Simulation summary

With PBE0-1/3, we obtain for GaIn4PSb4 (Cm, no. 8) (remark: doubtful: the run may have ended in a false, metastable or unconverged electronic or spin state) a theoretical largest gap near EF of 0.663 eV and a theoretical HOMO-LUMO energy gap ΔEHL of 0.663 eV.
Calculations on Ga substituting for Ge in LaFe3Ge2 (P63/mmc) (1 in 12) with DFT-PBEsol yield an a-axis lattice constant of 3.999 Å, a lattice parameter c of 13.99 Å, a ⟨dNN⟩ (dopant site, 4-fold coordination) of 2.417 Å and a volume change per atom of 0.306 %.
Calculations on BiSnCs(11-20) surface (P6_3mc, no. 186) (9.2 Å film) with HSEsol yield a theoretical Eg of 0.77 eV.
Calculations on HgCuAgSiS4 (I-4, no. 82) with DFT-PBEsol yield a CBM effective mass of 0.11 mₑ.
With r²SCAN+SOC, we obtain for a vanadium dopant on a Nb site in L12 Ru3Nb (1 in 8) a density of states within about 0.4 eV of the Fermi energy of 1.043 states/eV per atom.
Calculations on a neutral Al vacancy (V_Al) (site 2 of 4) in Al8LaCa3 (R3m, no. 160) (48-atom cell, from the pure elements) with r²SCAN+SOC yield an energy of formation of 1.49 eV.
Calculations on MoWSeTe3 (P-6m2, no. 187) with rev-vdW-DF2 yield a theoretical largest gap near EF of 0.467 eV and a theoretical HOMO-LUMO energy gap ΔEHL of 0.467 eV.
With DFT (LDA), we obtain for an In dopant on a Mg site (In_Mg) in Sn2Cu2Mg2Sr (R-3m, no. 166) (1 in 8) a density of states within about 0.4 eV of the Fermi energy of 0.264 states/eV per atom.
Calculations on Ga substituting for Zn (site 1 of 3) in MgZn3S4 (Cm) (1 in 12) with DFT-r2SCAN yield an a-axis lattice constant of 14.30 Å, a b of 3.864 Å, a lattice parameter c of 6.723 Å, a ⟨dNN⟩ (dopant site, 4-fold coordination) of 2.471 Å and a volume change per atom of 1.316 %.
With DFT-HSE06, we obtain for a freestanding sheet of CrCu2Se4 (P-42m, no. 111) (2 layers) a theoretical Eg of 0.90 eV.
Calculations on Ga2AgAu2Sc (P-3m1, no. 164) with PET-OMAD-S (machine-learned potential) yield a second-order elastic constant C44 of 21.17 GPa, a VRH Poisson's ratio of 0.365, a longitudinal sound speed in the polycrystalline material of 3.651 km/s, a S-wave velocity of the polycrystalline material of 1.681 km/s and a θD^el of 218.9 K.
Calculations on an Au dopant on an Os site (Au_Os) in Os2GdSi2 (I4/mmm, no. 139) (1 in 10) with LDA+U yield a density of states within about 0.4 eV of the Fermi energy of 0.475 states/eV per atom, a spin polarization ratio near the Fermi energy of -3.43 %, a net spin magnetisation per cell of 35.55 Bohr magnetons and a largest local spin magnetic moment μ_spin of 6.913 Bohr magnetons.
Calculations on an Y dopant on a Ba site (Y_Ba) (10-fold site) in Ba4OBr6 (P6_3mc, no. 186) (1 in 16) with DFT-HSE06 yield an a-axis lattice constant of 10.43 Å, a lattice parameter c of 7.861 Å, a mean nearest-neighbor distance dNN of the dopant site of 2.034 Å and a volume change per atom of -1.039 %.
With vdW-DF2, we obtain for a neutral Sb vacancy (V_Sb) in Sr5Ge2Sb (Fmmm, no. 69) (32-atom cell, from the pure elements) (remark: doubtful: it includes the strain energy of another functional's geometry) an energy of formation of 3.48 eV.
Calculations on Cu2AuRh(110) surface (P4/mmm, no. 123) (3.9 Å film) with TM yield a density of states within about 0.2 eV of the Fermi energy of 1.408 states/eV per atom.
Calculations on GaNi3Pt4(100) surface (I4/mmm, no. 139) (5.8 Å film) with DFT-PBEsol yield a surface energy σ of 2.26 J m⁻².
With DFT-r2SCAN, we obtain for CoNi2Cu2Al5 (P4mm) an a-axis lattice constant of 2.914 Å, a lattice parameter c of 14.29 Å, a mass per unit volume of 5.998 g/cm3, an average nearest-neighbor distance of 2.489 Å and a closest atom–atom distance of 2.445 Å.
With DFT-r2SCAN, we obtain for the (100) surface of KLiZnTe2 (C2/m) (6.0 Å film) an E_vac − E_VBM of 3.99 eV.
With DFT-PBEsol, we obtain for Sc substituting for Nb (site 1 of 3) in Nb5Ru (C2/m) (1 in 20) an a-axis lattice constant of 4.534 Å, a b of 13.82 Å, a lattice parameter c of 3.215 Å, a ⟨dNN⟩ (dopant site, 8-fold coordination) of 2.828 Å and a volume change per atom of 0.495 %.
In the lab, ZnO (P63mc) shows a band gap of 3.4 eV (298 K). Calculations on B4 zinc(II) oxide with DFT-HSE06 yield a theoretical largest gap near EF of 2.514 eV and a theoretical HOMO-LUMO energy gap ΔEHL of 2.514 eV.
With DFT-PBEsol, we obtain for V11Co (Immm) a mean atomic volume of 12.6 Å3/atom.
With DFT-PBEsol, we obtain for Mg substituting for In in AuCu4In (F-43m) (1 in 4) a density of states within about 0.4 eV of the Fermi energy of 0.339 states/eV per atom.
With r²SCAN+D3(BJ), we obtain for P substituting for Se (site 3 of 5) in InGa7Te3Se5 (P3m1) (1 in 15) a ΔE_sub of 1.43 eV.
Calculations on a neutral P vacancy (V_P) in BeNaP (P6_3/mmc, no. 194) (54-atom cell) with DFT-HSE06 yield a theoretical largest gap near EF of 1.318 eV and a theoretical HOMO-LUMO energy gap ΔEHL of 0.000 eV.
Calculations on WPd2Au2 (Cm) with DFT-PBEsol yield a density of states within about 0.4 eV of the Fermi energy of 0.578 states/eV per atom and a ΔH_mix relative to WPd4 (I4/m) and WAu4 (I4/m) of -105.2 meV per atom.
With DFT-HSE06, we obtain for a neutral Fe vacancy (V_Fe) in Ni5Pt4Fe4 (P-1, no. 2) (26-atom cell) a density of states within about 0.4 eV of the Fermi energy of 0.316 states/eV per atom, a spin polarization ratio near the Fermi energy of -33.13 %, a net spin magnetisation per cell of 34.34 Bohr magnetons and a largest local spin magnetic moment μ_spin of 3.604 Bohr magnetons.
With r²SCAN+D3(BJ)-ATM, we obtain for Na2RbSbO4(100) surface (I-42m, no. 121) (8.9 Å film) an electron affinity of 3.45 eV.
Calculations on a P dopant on a C site (P_C) in PbCO2Cl (C2/m, no. 12) (1 in 8) with DFT-r2SCAN (remark: doubtful: the cell's symmetry or starting geometry may have kept it from a lower structure) yield a largest local spin magnetic moment μ_spin of 0.088 Bohr magnetons.
Calculations on Hg2CdS3(100) surface (Cmc2_1, no. 36) (6.2 Å film) with DFT-r2SCAN yield a theoretical Eg of 2.16 eV.
With rMS-RPBEl, we obtain for a neutral S-on-Se antisite (S_Se) (site 1 of 3) in Sn2TaS3Se3 (P3m1, no. 156) (36-atom cell, from the pure elements) (remark: doubtful: it includes the strain energy of another functional's geometry) an energy of formation of -0.24 eV.
Calculations on AuY7O12 (C2/c, no. 15) (far pair) with r²SCAN+D3(BJ) yield a net spin magnetisation per cell of 4 Bohr magnetons and a largest local spin magnetic moment μ_spin of 0.879 Bohr magnetons.
With DFT-HSE06, we obtain for the (110) surface of ScTa4Fe5 (P4/mmm) (4.3 Å film) (remark: doubtful: it includes the strain energy of another functional's geometry) a surface energy σ of 2.26 J m⁻².